Simulation summary

At the rev-vdW-DF2 level, solid Li8(OtBu)8 (molecular crystal, space group I-4, 1 formula unit per primitive cell) (remark: the crystal's structure is less sure, from a coarse mesh) shows an average Li–O bond length of 1.921 angstrom, a mean bridged Li-Li distance of 2.463 Å, an intermolecular d_min(H···H) of 2.39 angstrom, a shortest intermolecular carbon–hydrogen contact distance of 2.99 angstrom and an intermolecular d_min(C···C) of 3.73 angstrom.